Computed values

Formula & Space group & Case & Method & Remark & Result \\
\hline
monoclinic HfO$_{2}$ & P2$_{1}$/c, No. 14 & complex formed by a Nb dopant on a Hf site and a missing O atom, oxygen site having 3 hafnium neighbours, mean distance 2.08 Å, excess of spin-up over spin-down worth 0 μB at charge +3 and 1 μB at charge +2 & r2SCAN meta-GGA & the pair isn't bound at some charges; such barriers missed their lab check, and real ones can be far lower & ΔE$_{b}$ for e⁻ capture (Marcus), initial charge state +3 0.38 eV \\
diamond cubic Si & Fd-3m & interstitial Cl, net spin 0 μB at charge +1 and 1 μB at charge 0 & HSE06 hybrid DFT & depends on the cell's size; such barriers missed their lab check, and real ones can be far lower & ΔE$_{b}$ for e⁻ capture (Marcus), initial charge state +1 0.01 eV \\